Computed values

Pt in Fm-3m, P trapped at a vacancy, vacancies in equilibrium, under 1 bar each of PH3 and H2, if no compound forms by r²SCAN (remark: not checked against measurements; run without spin, though r2SCAN would give the crystal moments; beyond the dilute limit, so only a formal value) → log10 of the solubility in P atoms per host atom (100 °C) 2.8, log10 of the solubility in P atoms per host atom (400 °C) 2.5, log10 of the solubility in P atoms per host atom (800 °C) 2.5
Co in P6<sub>3</sub>/mmc, #194, bound vacancy–phosphorus pair, ferromagnetic, vacancies in equilibrium, under 1 bar each of PH3 and H2, if no compound forms by RPBE (remark: not checked against measurements; beyond the dilute limit, so only a formal value) → log10 of the solubility in P atoms per host atom (100 °C) 7.4, log10 of the solubility in P atoms per host atom (400 °C) 4.8, log10 of the solubility in P atoms per host atom (800 °C) 3.7
CoSi in P213, interstitial P, P takes a site of Si and pushes that atom out, under 1 bar each of PH3 and H2, if no compound forms by r²SCAN (remark: not checked against measurements) → log10 of the solubility in P atoms per host atom (100 °C) -78.4, log10 of the solubility in P atoms per host atom (400 °C) -43.1, log10 of the solubility in P atoms per host atom (800 °C) -26.6